[r2SCAN+rVV10 on rescaled r2SCAN geometries] NbN [P-6m2, hexagonal], hydrogen trapped by the nitrogen vacancy, H next to 6 Nb and 2 N, including the vacancy's formation, H taken from H2 gas, removed N referred to the pure element (remark: not checked against measurements): dissolution energy neglecting zero-point vibrations = 4.95 eV, solution energy including r2SCAN zero-point energy = 4.95 eV
[transition-state theory on optB88-vdW//r2SCAN+rVV10] OH-terminated amorphous Al2O3 (7.2 OH nm⁻²), reaction O-[C6H15Si]* + MoCl5 → O-MoCl4* + [C6H15Si]Cl at a full inhibitor layer of butyl(dimethylamino)dimethylsilane (bound by SiMe2(nBu)(NMe2) + H* → SiC6H15* + C2H7N; 2.7 per nm²), less one molecule per cell,, 1.11 nm² cell, gas at 10 Pa (remark: not checked against measurements; from a constrained structure, not a true saddle; one patch of a glass that a learned potential made; the reference layer relaxed to a lower form; the slab has a lower form; the true top may be higher; with estimated vibrations): log10(k/s⁻¹) from the adsorbed state at 400 °C = -2.2
[r2SCAN] amorphous multicomponent oxide with In, Ga and Zn cations in a mole ratio of 2:1:2, O atom (bonded to 1 In and 2 Ga; 3.10 Å from the defect) at interstitial H (charge -1; as H on metal; nearest metals Ga at 1.7 Å, In at 1.9 Å, In at 3.0 Å, Ga at 3.0 Å and In at 3.2 Å) (remark: not checked against measurements; a learned potential made the glass; usually not the lowest form at this charge; without the cell's charged background, about 0.2 eV higher per unit of positive charge; with the core hole its sign may differ): initial-state contribution to the O 1s binding energy shift from the average over O atoms in the defect-free film = -0.09 eV, O 1s binding energy shift without final-state effects, relative to the same atom in the absence of the defect = 0.30 eV
[r2SCAN-D4//ωB97X-D3(BJ)] Br⁻ production by DEA to gas-phase SiHBr3 with SiHBr2 as the neutral fragment (remark: not checked against measurements): 0 K thermochemical threshold energy = 0.46 eV
[rev-vdW-DF2] adsorbed layer of CN on Si-terminated TaSi2(10-12), 1.53 nm² cell (remark: not checked against measurements; the surface itself rearranges): integral formation energy per adsorbate at 5.2 nm⁻² coverage, vs. CH4(g), NH3(g) and H2(g) = 2.11 eV
[TASK on r2SCAN geometries] 4H polytype of SiC (P6₃mc) with nitrogen substituted for 2.08% of its silicon atoms (1.0×10²¹ dopants per cm³), periodic array of neutral dopants, site beside 4 C (hexagonal), at the undoped r2SCAN lattice, site symmetry 3m, no spin-orbit coupling (remark: not checked against measurements; another form is close in energy, and other methods may prefer it): calculated mean energy of the majority-spin in-gap impurity band above the valence band maximum = 1.10 eV, calculated lower edge of the majority-spin in-gap impurity band relative to the VBM = 1.09 eV, calculated in-gap IB maximum, E_max − Ev (majority spin) = 1.11 eV, proportion of majority-spin in-gap impurity band states occupied by electrons = 100 %, N character of the majority-spin in-gap impurity band = 34 %, contribution of the atoms neighboring N to the majority-spin in-gap impurity band = 33 %
[r2SCAN+rVV10] (101) surface of α-cristobalite SiO2 at an initial F coverage of 4.9 nm⁻² and an added HF coverage of 4.9 nm⁻², 1.63 nm² cell (remark: a rebuilt layer, which a real surface needn't reach): VBM of the upper half of the slab vs. vacuum = -9.02 eV, local LUMO energy in the slab's upper half (vacuum level as zero) = -1.89 eV
[scalar-relativistic LDA] an isolated pair of neutral Ar and Se atoms, lowest electronic state found, spin-unrestricted (remark: unlike r2SCAN's): excess of α over β electrons at an interatomic distance of 2.4 Å = 0.00
[r2SCAN] interstitial O in amorphous In-Ga-Zn oxide (In:Ga:Zn = 3:1:2), at a site where it rests at charge 0 as a peroxide ion, with O bonded to In at 2.15 Å, In at 2.17 Å, and O bonded to Zn at 2.00 Å, In at 2.26 Å, Fermi level at the conduction band minimum, against ½O2 (remark: a learned potential made the glass; not checked against measurements, and a related check on crystals missed; one site in one model): ΔEf (charge 0) = 1.01 eV, ΔEf (charge -2) = -0.34 eV
[r2SCAN+rVV10] isolated Cu adatom on Mo(110) with 25% Sb in the top layer (remark: this method missed its lab check on metal adatoms; a lower site may have been missed; the added element's arrangement is assumed): adsorption energy relative to the free atom (negative = bound) = -3.260 eV
[ωB97M-V//ωB97X-D3(BJ)] the gas-phase dissociation AlH2(OMe)⁻ → AlH2⁻ + OCH3 (remark: not checked against measurements): ΔE of dissociation at 0 K = 3.85 eV
[rev-vdW-DF2] Ag6 cluster on defective freestanding 1L-MoS2, with 1 of every 16 top-face S atoms missing, lowest form found, unreacted with the surface (remark: the same calculation in r2SCAN+rVV10 missed its lab check): energy per atom relative to the bulk metal = 0.91 eV, mean adsorption energy per atom relative to free atoms (positive = exothermic) = 1.86 eV
[PBEsol on r2SCAN geometries] RuAl [Pm-3m, cubic], substitutional Ti on the Al sublattice at an anti-phase boundary on (110), with a shift of 1/2[1-11], after sliding sideways from the ideal structure (remark: not checked against measurements): E_seg at the site nearest the fault plane, negative for binding = -0.045 eV
[LC-ωPBE-D3(BJ)/SMD//B3LYP-D4] Si(OH)F2–OSiH3 + H2O (aqueous Si–O cleavage assisted by NH3, SiO2 cluster model), 3 further explicit waters, etchant at 1 mol/L, an alternative to the lowest path found, associative path (remark: this method missed its lab check): Gibbs free energy barrier at 25 °C (largest rise from the reactants or any preceding minimum) = 64.8 kJ/mol
[r2SCAN+rVV10] perovskite SrTiO3 with 4 Sr replaced by Ca in a supercell of 8 formula units, one quasi-random cell, (001) film at -3% biaxial strain, space group P42mc (remark: not checked against measurements; for one orientation of the dopants): oxygen character of the valence-band-edge states = 0.97, relative contribution of Ti orbitals to the CB edge = 0.94
[PBEsol] a single Cu adatom on W(110) with Cu in a quarter of its top layer (remark: not checked against measurements; the added element's arrangement is assumed): activation energy for adatom hopping along the easiest direction = 0.452 eV, energy barrier for the exchange mechanism with a surface atom = 0.792 eV
[r2SCAN] magnesium at the [1-10] tilt Σ11 (113) symmetric coincidence-site-lattice grain boundary in FCC Rh, substituting for Rh 1.3 Å from the boundary plane, one solute atom per 0.84 nm² (remark: this method missed its lab check): segregation energy ΔE_seg from a bulk Rh substitutional site (negative if bound) = -0.11 eV
[optB88-vdW//rev-vdW-DF2] Cp-covered NiSi2(111) surface terminated by Si, 1.54 nm² cell (remark: not checked against measurements; a forced packing, past saturation): adsorbate formation energy averaged over the layer, 5.9 nm⁻², with chemical potentials set by CH4(g) and H2(g) = 6.15 eV
[ωB97M-V/SMD//B3LYP-D4 with 12 explicit outer waters plus a DLPNO-CCSD(T) correction found without them] formation of the neutral complex [Hg(C2O4)(H2O)3] from [Hg(H2O)6]²⁺ and C2O4²⁻ with release of 3 H2O in aqueous solution, ligand, in any protonation state: oxalate (remark: the same calculation in ωB97M-V/SMD missed its lab check; the method's mean absolute error on like measurements is 2.3 log units): log10 of the complex formation constant at 25 °C = 10.8
[PBEsol ΔSCF on r2SCAN+rVV10 geometries] adsorbate-free Ge(100) with buckled Ge-Ge dimers in a p(2×2) arrangement, Cl atom (in Cl2HSi; bonded to Si; one of 2 alike) of reacted SiHCl3 (split into Cl2HSi (on Ge) and Cl (on Ge)), coverage 0.78 per nm² (remark: not checked against measurements; other products may be lower): Cl 2p3/2 binding energy shift relative to Cl bonded to Si in gas-phase SiHCl3 = -2.18 eV
[rev-vdW-DF2] adsorbed layer of C2H5 on Al-terminated Al3Ta(110), 1.4 nm² cell: work function of the adsorbate-covered surface at 0.7 per nm² = 4.16 eV, Δq_Bader per adsorbate (mean, negative for electron gain) at 0.7 nm⁻² = -0.72 e, work function of the adsorbate-covered surface at 2.2 per nm² = 4.38 eV, Δq_Bader per adsorbate (mean, negative for electron gain) at 2.2 nm⁻² = -0.71 e, work function of the adsorbate-covered surface at 2.9 per nm² = 4.45 eV, Δq_Bader per adsorbate (mean, negative for electron gain) at 2.9 nm⁻² = -0.70 e
[HSE06 ΔSCF on r2SCAN+rVV10 geometries] β-Si3N4(0001) (6.0 NH2/nm², 6.0 NH/nm²), C atom (in C8H8O2Ru; bonded to 2 H and 2 C; one of 2 alike) of the adsorbed product of the step Ru(chd)(CO)3 → Ru(chd)(CO)2* + CO (chd = 1,3-cyclohexadiene), coverage 0.67 per nm² (remark: not checked against measurements; the product may have lower forms): core-level C 1s binding-energy shift (relative to C bonded to 2 H and 2 C in gaseous Ru(chd)(CO)3) = -1.88 eV
[CCSD(T)//PBE0-D3(BJ)] gas-phase reaction IrCl(PF3)2 + H2 → IrH(PF3)2 + HCl (remark: not checked against measurements; the saddle lies below the separated products; oxidative addition wasn't searched): HTS − ΣH(separated reactants) at 298 K, one step = 41.1 kJ/mol
[rev-vdW-DF2] 0°-aligned PtSe2-on-ZrS2 heterobilayer in the AbC AbC registry, sites lettered from the bottom, anions in capitals, strained to a common lattice (remark: not checked against measurements; sensitive to the choice of valence shells): interlayer gap Δz between the interfacial atomic planes = 2.879 angstrom
[LAK on r2SCAN geometries] amorphous In-Ga oxide (In:Ga = 3:1), Ga atom (bonded to 4 O; 3.76 Å from the defect) at an O vacancy (charge 0; the missing O was bonded to 3 In; nearest metals In at 1.8 Å, In at 2.2 Å, In at 2.3 Å, In at 2.8 Å and Ga at 3.8 Å) (remark: such values missed their lab check; a learned potential made the glass): ⁷¹Ga C_Q = 20.2 MHz
[RPBE//rev-vdW-DF2] surface reaction CH3(ads) + O(ads) → CH2(ads) + OH(ads) on Co(0001): activation barrier with respect to the separately adsorbed reactants = 1.31 eV
[LAK on r2SCAN geometries] amorphous ternary oxide containing indium and zinc in a mole ratio of 5 to 1, Zn atom (bonded to 4 O; to 5 O without the defect; 2.49 Å from the defect) at an O vacancy holding one H (charge +1; as H on metal; the missing O was bonded to 3 In and 1 Zn; nearest metals In at 2.0 Å, Zn at 2.5 Å, In at 2.6 Å, In at 2.8 Å and In at 3.0 Å) (remark: such values missed their lab check; a learned potential made the glass): ⁶⁷Zn quadrupole coupling constant (C_Q) = 36.9 MHz
[PBEsol] polar o-Hf0.5Zr0.5O2 with 12.5% of the cations replaced by Ce, (001) film at 0% biaxial strain, one quasi-random Hf14Zr14Ce4O64 cell (remark: not checked against measurements): direction-averaged clamped-strain static permittivity = 27.1, through-thickness static dielectric constant at fixed strain = 28.9, mean optical dielectric constant = 5.67, static dielectric tensor component ε11 at fixed strain, with 1 along the long axis a = 23.5, static dielectric tensor component ε22 at constant strain = 28.8, εc at fixed strain (static, polar axis) = 28.9
[PBEsol on r2SCAN geometries] added gallium atom in amorphous SiOₓ at x = 1.5, charge +1, mean over cells (remark: not checked against measurements; the glass is a bond-switching model): Em for migration 10 Å away from the lowest-energy site = 0.72 eV
[r2SCAN] W atom inserted into amorphous Ti38B25N37, relaxed from the largest voids, mean over sites (remark: a learned potential made the glass): Bader partial charge of tungsten at rest, not at the saddle point = 0.93 e, Bader volume of W at its equilibrium site = 15.0 Å³, local magnetic moment of W in the relaxed position = 0.0 μB, first-neighbour distance of the W atom at its local energy minimum = 2.06 angstrom
[HISS] oxygen vacancy near the Si4O5N2/Si(001) interface, 4.8 Å into the amorphous Si4O5N2 from interface 2, at a site bonded to 2 Si, Fermi level at the VBM of Si, against O2 molecules (remark: one site in one model; probably a metastable form; not converged with the cell's size; not checked against measurements): ΔEf, charge state +2 = 6.08 eV
[scalar-relativistic r2SCAN] an isolated pair of neutral O and Ba atoms, lowest electronic state found, classical scattering by the repulsive part of the potential, O striking Ba at rest, by laboratory energy (remark: not checked against measurements): nuclear stopping cross-section εn at an incident energy of 112 eV = 64.5 eV Å², nuclear stopping cross-section εn at an incident energy of 335 eV = 121 eV Å², nuclear stopping cross-section εn at an incident energy of 1117 eV = 195 eV Å², nuclear stopping cross-section εn at an incident energy of 3350 eV = 269 eV Å²